Simulation summary

[r2SCAN meta-GGA] hexagonal Pd6ZnSb2 (P-62m): ε1 at 633 nm = -0.16, ε″(633 nm) = 22